Simulation summary

compound & symmetry & functional & remark & DOS within ~0.2 eV of E$_{F}$ [states/eV per atom] \\
\hline
AlAgTi$_{6}$ & P$\bar{6}$m2 & r2SCAN+SOC & doubtful: the average over energy may be far from the value at the Fermi level itself, and can even change the other way & 1.396 \\
Ba2Cd2Au4ZnHg & C222 & r²SCAN & doubtful & 0.456 \\